First-principles data

DFT (r2SCAN) predicts that interstitial C at the Σ3 (112)[1-10] symmetric tilt grain boundary in L12 Al3Sc (one solute atom per 1.64 nm²) (remark: not checked against measurements) has a ΔE_seg for the preferred segregation site, vs an interstitial site in bulk Al3Sc (<0 = bound) of -0.79 eV.